Computed values

| Crystal | Symmetry | System | Theory | Remark | Result |
|---|---|---|---|---|---|
| monoclinic HfO2 | P21/c | Sn on Hf's site next to interstitial O, charge -2, atom: O with 3 Hf at 2.06 to 2.19 Å and 5 O at 2.36 to 2.60 Å, part of the defect | HSE06 ΔSCF on r2SCAN geometries | such values missed their lab check | O 1s XPS chemical shift vs. the mean of all oxygen sites in the defect-free crystal -1.50 eV |
| orthorhombic-phase Hf0.5Zr0.5O2 layer contacted on both sides by W(001), with oxygen added at 6.0 atoms nm⁻² | - | O atom (bonded to 2 Hf at 2.02 to 2.17 Å and 1 W at 2.07 Å; 2.5 Å from the defect's centre; 1.9 Å into the orthorhombic Hf0.5Zr0.5O2 from the electrode's outer plane that the polarization points away from) at interstitial O (in the electrode's outer plane that the polarization points away from) in a stack | r2SCAN ΔSCF | atoms' shifts narrowly missed their lab check; one small model of the interface; the stack has a lower, rebuilt form; the shift's zero is unsure by a few tenths of an eV | core-level O 1s binding-energy shift (relative to the mean line 3 to 5.5 Å from the metal in the orthorhombic Hf0.5Zr0.5O2 without the defect) -0.75 eV |
| In-Ga-Zn oxide (amorphous, 5:1:6 metal atomic ratio) | - | O atom (neighbours Zn at 1.95 Å (which has 5 O), Zn at 2.04 Å (5 O), In at 2.15 Å (5 O), In at 2.27 Å (5 O); 2.74 Å from the defect) at interstitial H (charge -1; as H on metal; nearest metals In at 1.8 Å, Zn at 2.2 Å, Zn at 2.5 Å, Zn at 3.2 Å and In at 3.3 Å) | LAK ΔSCF on r2SCAN geometries | not checked against measurements; a learned potential made the glass; usually not the lowest form at this charge; without the cell's charged background, about 0.2 eV higher per unit of positive charge | O 1s core-level shift (CLS) from the mean O binding energy in the pristine film -0.77 eV |
| a-HfO2/a-In2O3 stack | - | O atom (bonded to 3 In at 2.08 to 2.17 Å; 6.4 Å into the amorphous In2O3 from the interface) in a stack | HSE06 ΔSCF | atoms' shifts narrowly missed their lab check; one small model of the interface | O 1s binding energy shift relative to the average inside the amorphous In2O3 0.00 eV |
| amorphous In-Zn mixed oxide with a molar In-to-Zn ratio of 1:1 | - | O atom (neighbours Zn at 1.99 Å (which has 3 O), In at 2.08 Å (5 O), In at 2.11 Å (5 O), Zn at 2.42 Å (4 O); 2.39 Å from the defect) at an O vacancy (charge 0; the missing O was bonded to 1 In and 3 Zn; nearest metals Zn at 1.5 Å, Zn at 1.7 Å, Zn at 1.7 Å, Zn at 2.7 Å and In at 3.0 Å) | LAK ΔSCF on r2SCAN geometries | not checked against measurements; a learned potential made the glass; it may ionize in a larger cell; includes a lasting rearrangement of the glass | O 1s core-level shift (CLS) from the mean O binding energy in the pristine film 0.05 eV |
| clean (0001) surface of ruthenium | - | O atom (bonded to C, and to Ru of the surface) of intact adsorbed CF3COOH, coverage 0.99 × 10¹⁴ cm⁻² | r2SCAN ΔSCF on r2SCAN+rVV10 geometries | not checked against measurements | O 1s BE shift (after adding the work function of the surface without adsorbates, reference: O attached to C in CF3COOH vapor) -4.18 eV; initial-state contribution to the O 1s core-level shift relative to O bonded to C in gas-phase CF3COOH, with the work function of the adsorbate-free surface added 0.04 eV; final-state component ΔE_final of the O 1s shift from O bonded to C in CF3COOH gas, after addition of the work function of the surface without adsorbate -4.22 eV |
| Al2O3/GaN(0001) interface | - | O atom (bonded to 3 Al at 1.70 to 1.88 Å; 5.0 Å from the defect's centre; 5.1 Å into the amorphous Al2O3 from the interface at the Ga face (0001) of GaN) at an O vacancy (charge 0; 3.6 Å into the amorphous Al2O3 from the interface at the Ga face (0001) of GaN) in a stack | PBEsol ΔSCF on HSE06 geometries | atoms' shifts narrowly missed their lab check; one small model of the interface; the glass has partly ordered | defect-induced shift in the O 1s binding energy of the same atom 0.01 eV; contribution of initial-state effects to the oxygen 1s XPS shift compared with the same atom without the defect 0.00 eV; final-state component of the O 1s CLS vs. the same atom in the defect-free cell 0.01 eV |
| α-quartz SiO2 | P3221, #154 | Ge substituting for Si (GeSi), charge 0, atom: O with 1 Si at 1.62 Å and 1 Ge at 1.73 Å, 1.7 Å from the defect | r2SCAN ΔSCF | such values missed their lab check | O 1s core-level binding energy shift from the defect-free crystal -0.17 eV; O 1s initial-state CLS vs. defect-free bulk 0.21 eV; final-state contribution to the O 1s core-level shift relative to the perfect crystal -0.38 eV |
| zircon-type HfSiO4 | - | Al substituting for Si (AlSi), charge -1, atom: O with 1 Al at 1.72 Å and 2 Hf at 2.03 to 2.18 Å, 1.7 Å from the defect | r2SCAN ΔSCF | such values missed their lab check | O 1s core-level binding energy shift from the defect-free crystal -1.24 eV; O 1s initial-state CLS vs. defect-free bulk -1.10 eV; final-state contribution to the O 1s core-level shift relative to the perfect crystal -0.14 eV |
| Si(001) channel with La-doped HfO2/SiO2 as gate dielectric | - | O atom (bonded to 2 Si at 1.59 to 1.60 Å with an angle of 147°; 3.1 Å into the amorphous SiO2 from the Si/SiO2 interface at the channel's lower face) in a stack | PBEsol ΔSCF on HSE06 geometries | atoms' shifts narrowly missed their lab check; one small model of the interface | shift in oxygen 1s binding energy from the average for atoms inside the amorphous SiO2 layer atop the channel -0.15 eV; O 1s initial-state shift with respect to the average binding energy in the interior of the amorphous SiO2 on top of the channel -0.30 eV; final-state contribution to the O 1s core-level shift relative to the mean line inside the amorphous SiO2 on the upper face of the channel 0.15 eV |
| ZrHfO4 | Pc, #7 | Zr vacancy defect (VZr), polar orthorhombic phase, Hf and Zr in alternate (001) planes, charge -4, atom: O with 1 Hf at 1.97 Å and 1 Zr at 1.98 Å, 2.2 Å from the defect | PBEsol ΔSCF on r2SCAN geometries | such values missed their lab check | oxygen 1s core-electron binding energy minus its value at the same site in the defect-free lattice -1.38 eV; O 1s XPS chemical shift vs. the mean of all oxygen sites in the defect-free crystal -1.60 eV |
| ZrO2(-111) (monoclinic, hydroxylated, bridging OH at 4.5 nm⁻²) | - | O atom (bonded to H and C, and to Zr of the surface; donating an H bond to O) of intact adsorbed iPrOH, coverage 0.75 × 10¹⁴ cm⁻² | r2SCAN ΔSCF on r2SCAN+rVV10 geometries | not checked against measurements; a bond of the surface opens | core-level O 1s binding-energy shift (relative to O bonded to H and C in gaseous iPrOH) -1.44 eV; initial-state part of the O 1s shift (relative to O bonded to H and C in gaseous iPrOH) 0.75 eV; final-state (screening) part of the O 1s shift (relative to O bonded to H and C in gaseous iPrOH) -2.19 eV |
| diamond cubic Si | - | O at a substitutional site (OSi), charge 0, atom: O with 2 Si at 1.69 Å, part of the defect | r2SCAN ΔSCF | such values missed their lab check; one k-point can split like atoms by about 0.3 eV | O 1s core-level binding energy shift relative to interstitial O in charge state 0 0.17 eV; initial-state O 1s binding-energy shift with respect to the O interstitial with charge 0 0.56 eV; final-state relaxation contribution to the O 1s BE shift (reference: O interstitial at charge 0) -0.39 eV |
| InGaZnO4 quenched into the amorphous state at 270 K ps⁻¹ | - | O atom (of a hydroxyl; neighbours Ga at 1.94 Å (which has 5 O), Zn at 2.05 Å (5 O); H at 0.967 Å; 0.97 Å from the defect) at interstitial H (charge -1; as a hydroxyl; nearest metals Zn at 2.4 Å, Ga at 2.4 Å, Ga at 2.8 Å, Ga at 3.4 Å and Ga at 3.6 Å) | HSE06 ΔSCF on r2SCAN geometries | a learned potential made the glass; metals trap two of the electrons, and in HSE06 such forms are almost never as stable as charge +1; includes a lasting rearrangement of the glass; without the cell's charged background, about 0.2 eV higher per unit of positive charge | O 1s core-level shift (CLS) from the mean O binding energy in the pristine film 0.98 eV |
| TiN(001)/monoclinic ZrO2(010)/TiN(001) capacitor with excess oxygen (5.5 atoms/nm²) | - | O atom (bonded to 1 Ti at 1.93 Å and 2 Zr at 2.04 to 2.17 Å; 1.9 Å into the monoclinic ZrO2(010) from the electrode's outer plane) in a stack | r2SCAN ΔSCF | atoms' shifts narrowly missed their lab check; one small model of the interface; the shift's zero is unsure by a few tenths of an eV | O 1s core-electron binding energy shift (ΔCEBE), zeroed at the mean 3 to 5.5 Å from the metal in the monoclinic ZrO2(010) layer -0.43 eV |
| SiO2/relaxed Si0.5Ge0.5(001) | - | O atom (bonded to 2 Si at 1.59 to 1.66 Å with an angle of 134°; 3.4 Å from the defect's centre; 1.5 Å into the amorphous SiO2 from the interface) at a Ge dangling bond (backed by two Si and one Ge) (charge -1; 0.3 Å into the Si0.5Ge0.5 from the interface) in a stack | r2SCAN ΔSCF on HSE06 geometries | atoms' shifts narrowly missed their lab check; one small model of the interface; the alloy is an ordered stand-in | O 1s core-level shift with respect to the mean binding energy in the interior of a-SiO2 without the defect -1.54 eV |
| SiO2 layer on the (111) surface of silicon | - | O atom (bonded to 2 Si at 1.59 to 1.60 Å with an angle of 141°; 5.9 Å into the amorphous SiO2 from the interface) in a stack | r2SCAN ΔSCF on HSE06 geometries | atoms' shifts narrowly missed their lab check; one small model of the interface | O 1s binding energy shift relative to the average inside the amorphous SiO2 -0.15 eV |
| In-Ga-Zn oxide (amorphous, 2:1:2 metal atomic ratio) | - | O atom (of a hydroxyl; neighbours Zn at 1.94 Å (which has 4 O), Zn at 2.03 Å (4 O), In at 2.43 Å (6 O); H at 0.973 Å; 0.97 Å from the defect) at interstitial H (charge -1; as a hydroxyl; nearest metals Zn at 2.3 Å, In at 2.5 Å, Zn at 2.5 Å, In at 2.6 Å and Ga at 2.7 Å) | HSE06 ΔSCF on r2SCAN geometries | a learned potential made the glass; it may ionize in a larger cell; metals trap two of the electrons, and in HSE06 such forms are almost never as stable as charge +1; includes a lasting rearrangement of the glass; without the cell's charged background, about 0.2 eV higher per unit of positive charge | O 1s core-level shift (CLS) from the mean O binding energy in the pristine film 0.92 eV |
| β-Si3N4(0001) surface with 6.0 NH2 and 6.0 NH groups per nm² | - | O atom (in C2H4O; bonded to C, and to Si of the surface; accepting an H bond from N) of reacted MeCHO (turned into C2H6NO (with NH2 from the slab, on Si)), coverage 0.67 × 10¹⁴ cm⁻² | PBEsol ΔSCF on r2SCAN+rVV10 geometries | not checked against measurements; other products may be lower | core-level O 1s binding-energy shift (relative to O bonded to C in gaseous MeCHO) -3.14 eV |
| a-Al2O3/a-InGaZnO4 stack | - | O atom (bonded to 3 Al at 1.75 to 2.02 Å; 2.8 Å from the defect's centre; 3.1 Å into the amorphous Al2O3 from the interface) at an O vacancy (charge 0; 2.0 Å into the amorphous Al2O3 from the interface) in a stack | PBEsol ΔSCF on HSE06 geometries | atoms' shifts narrowly missed their lab check; one small model of the interface; includes a wider rearrangement of the stack; the band offset between the layers probably has the wrong sign; not converged with the cell's size | O 1s core-level shift with respect to the mean binding energy in the interior of a-InGaZnO4 without the defect 0.57 eV; initial-state contribution to the O 1s core-level shift relative to the mean line position inside defect-free amorphous InGaZnO4 -0.56 eV |
| a-Al2O3/a-In3GaZn2O8 stack | - | O atom (bonded to 1 H at 1.02 Å and 2 In at 2.09 to 2.29 Å; bonded to the added H; 0.9 Å into the amorphous In3GaZn2O8 from the interface) at an O vacancy with added 2 H (charge +4; 2.0 Å into the amorphous In3GaZn2O8 from the interface) in a stack | HSE06 ΔSCF | atoms' shifts narrowly missed their lab check; one small model of the interface; includes a wider rearrangement of the stack; the passivant doesn't stay bonded at the defect | O 1s core-level shift with respect to the mean binding energy in the interior of a-In3GaZn2O8 without the defect 2.19 eV |
| amorphous In2O3 | - | O atom (neighbours In at 2.08 Å (which has 4 O), In at 2.19 Å (4 O), In at 2.24 Å (5 O), In at 2.29 Å (7 O); 2.55 Å from the defect) at an O vacancy (charge 0; the missing O was bonded to 3 In; nearest metals In at 1.8 Å, In at 1.8 Å, In at 2.5 Å, In at 3.4 Å and In at 3.7 Å) | HSE06 ΔSCF on r2SCAN geometries | not checked against measurements; a learned potential made the glass | O 1s core-level shift (CLS) from the mean O binding energy in the pristine film 0.48 eV |
| alpha-Al2O3 | R-3c, #167 | C–vacancy complex (CAl–VO), charge +1, atom: O with 1 C at 1.34 Å and 2 Al at 1.96 to 2.24 Å, 1.3 Å from the defect | PBEsol ΔSCF on r2SCAN geometries | such values missed their lab check | O 1s core-level binding energy shift from the defect-free crystal 1.94 eV |
| In-Ga-Zn oxide (amorphous, 1:2:1 metal atomic ratio) | - | O atom (neighbours Ga at 1.83 Å (which has 3 O), Ga at 1.90 Å (4 O), Zn at 2.04 Å (4 O); 2.46 Å from the defect) at an O vacancy holding two H (charge 0; as two H on metals; the missing O was bonded to 1 In, 2 Ga and 1 Zn; nearest metals Ga at 1.8 Å, Ga at 2.1 Å, In at 2.1 Å, Zn at 2.6 Å and Zn at 3.6 Å) | HSE06 ΔSCF on r2SCAN geometries | not checked against measurements; a learned potential made the glass | O 1s core-level shift (CLS) from the mean O binding energy in the pristine film -0.49 eV |
| amorphous HfO2 on amorphous Al2O3 | - | O atom (bonded to 2 Al at 1.85 to 2.04 Å and 1 Hf at 2.19 Å; 2.3 Å from the defect's centre; 1.2 Å into the amorphous Al2O3 from the interface) at an O vacancy (charge +2; 0.5 Å into the amorphous Al2O3 from the interface) in a stack | HSE06 ΔSCF | atoms' shifts narrowly missed their lab check; one small model of the interface; includes a wider rearrangement of the stack; the band offset between the layers probably has the wrong sign | O 1s core-level shift with respect to the mean binding energy in the interior of a-HfO2 without the defect 1.85 eV |
| In-Ga-Zn oxide (amorphous, 1:3:6 metal atomic ratio) | - | O atom (neighbours Ga at 1.86 Å (which has 4 O), Zn at 1.92 Å (3 O), Zn at 2.13 Å (4 O), In at 2.29 Å (6 O); 2.5 Å from the defect) at an O vacancy (charge +2; the missing O was bonded to 1 Ga and 3 Zn; nearest metals Zn at 2.2 Å, Ga at 2.5 Å, Zn at 2.6 Å, Zn at 2.7 Å and Zn at 3.4 Å) | LAK ΔSCF on r2SCAN geometries | not checked against measurements; a learned potential made the glass; without the cell's charged background, about 0.2 eV higher per unit of positive charge | O 1s core-level shift (CLS) from the mean O binding energy in the pristine film 0.87 eV |
| clean (110) surface of tungsten | - | O atom (bonded to C, and to W of the surface) of intact adsorbed tricarbonyl(2,3-dimethylbutadiene)ruthenium, coverage 0.88 × 10¹⁴ cm⁻² | r2SCAN ΔSCF on r2SCAN+rVV10 geometries | not checked against measurements; at best metastable, as a reacted form is lower | E_B(O 1s) + φ(adsorbate-free surface) − E_B(O 1s of gaseous Ru(dmbd)(CO)3, site bonded to C) -3.52 eV; initial-state part of the O 1s shift (relative to O bonded to C in gaseous Ru(dmbd)(CO)3, after adding the adsorbate-free surface's work function) -0.52 eV; final-state (screening) part of the O 1s shift (relative to O bonded to C in gaseous Ru(dmbd)(CO)3, after adding the adsorbate-free surface's work function) -3.00 eV |
| bare GaAs(110) | - | O atom (bonded to H and C; donating an H bond to O) of intact adsorbed acetylacetone (enol), coverage 0.74 per nm² | PBEsol ΔSCF on r2SCAN+rVV10 geometries | not checked against measurements; less sure, as electrons probably drifted into a level that the hole pulls down | core-level O 1s binding-energy shift (relative to O bonded to H and C in gaseous Hacac) -0.06 eV |
| amorphous In-Ga mixed oxide with a molar In-to-Ga ratio of 3:1 | - | O atom (of a hydroxyl; neighbours In at 2.18 Å (which has 6 O), In at 2.23 Å (6 O), In at 2.30 Å (5 O); H at 0.994 Å; 0.99 Å from the defect) at interstitial H (charge -1; as a hydroxyl; nearest metals In at 2.7 Å, In at 2.7 Å, In at 2.7 Å, In at 2.8 Å and In at 2.9 Å) | r2SCAN ΔSCF | a learned potential made the glass; it may ionize in a larger cell; metals trap two of the electrons, and in HSE06 such forms are almost never as stable as charge +1; without the cell's charged background, about 0.2 eV higher per unit of positive charge | O 1s core-level shift (CLS) from the mean O binding energy in the pristine film 0.86 eV |
| Al2O3 on In0.5Ga0.5As(001) with cation termination | - | O atom (bonded to 3 Al at 1.77 to 2.12 Å; 2.8 Å from the defect's centre; 2.7 Å into the amorphous Al2O3 from the interface) at an O vacancy (charge 0; 3.3 Å into the amorphous Al2O3 from the interface) in a stack | PBEsol ΔSCF on HSE06 geometries | atoms' shifts narrowly missed their lab check; one small model of the interface; the alloy is an ordered stand-in | defect-induced shift in the O 1s binding energy of the same atom 0.45 eV; contribution of initial-state effects to the oxygen 1s XPS shift compared with the same atom without the defect 0.59 eV; final-state component of the O 1s CLS vs. the same atom in the defect-free cell -0.14 eV |
| In-Ga-Zn oxide (amorphous, 2:2:1 metal atomic ratio) | - | O atom (of a hydroxyl; neighbours In at 2.22 Å (which has 5 O), In at 2.28 Å (6 O), In at 2.42 Å (5 O); H at 0.973 Å; 0.97 Å from the defect) at interstitial H (charge +1; as a hydroxyl; nearest metals In at 2.6 Å, In at 2.8 Å, In at 2.9 Å, In at 3.0 Å and Ga at 3.1 Å) | LAK ΔSCF on r2SCAN geometries | a learned potential made the glass; without the cell's charged background, about 0.2 eV higher per unit of positive charge | O 1s core-level shift (CLS) from the mean O binding energy in the pristine film 1.66 eV |
| pristine CoSi2(111) terminated by a complete Si–Co–Si triple layer | - | O atom (bonded to H and Si, and to Si of the surface) of intact adsorbed SiMe3(OH), coverage 0.91 × 10¹⁴ cm⁻² | RPBE ΔSCF on r2SCAN+rVV10 geometries | not checked against measurements | core-level O 1s binding-energy shift (relative to O bonded to H and Si in gaseous SiMe3(OH), after adding the adsorbate-free surface's work function) 0.22 eV |